[r2SCAN] monoclinic CuGe2P3 in #9, at 300 K: lattice thermal conductivity = 38 W/(m K), isotopically pure lattice thermal conductivity = 41 W/(m K), lattice thermal conductivity in 100 nm grains = 12 W/(m K), lattice thermal diffusivity = 20 mm²/s, isochoric heat capacity = 1.90 MJ/(m³ K), heat capacity weighted anharmonic linewidth percent of frequency = 0.69; vs measured: CuGe2P3 (phase not stated): thermal conductivity 3.76 W/(m K) (300 K)